Calculated properties

r2SCAN meta-GGA gives CoFe (space group Pmma) (remark: not the ground state) a N(E) within ~0.2 eV of E_F of 0.968 states/eV per atom, a mean Fermi velocity ⟨v_F⟩ of 2.655 10⁵ m/s, a spin polarization P close to the Fermi level of -76.81 % and a highest spin moment of any atom of 2.853 μB. In experiments on CoFe (CuZn type, Pm-3m), the ordered moment is 3 μB (for Fe, ordered state).

GW (G₀W₀@HSE06) predicts that 8H-SiC (space group P63mc, no. 186) (+5.4% shear strain between [11-20] and [1-100]) has a calculated electronic band gap of 2.28 eV. As measured, unstrained SiC (8H, P63mc) has a band gap of 2.86 eV (indirect, exciton gap).

r2SCAN meta-GGA predicts that YNiCu (space group Pmma, no. 51) (+1% biaxial strain in the (100) plane) has a cell parameter a of 3.975 Å, a cell parameter along the b axis of 3.739 Å, a c of 7.191 Å, a calculated density of 6.561 g/cm³, a ⟨d_NN⟩ of 2.535 Å and a smallest first-neighbour distance of yttrium of 2.938 Å.

WC predicts that MnNi7 (space group Cmmm) has a N(E) within ~0.2 eV of E_F of 1.434 states/eV per atom, a spin polarization P close to the Fermi level of -36.82 % and a highest spin moment of any atom of 2.908 μB.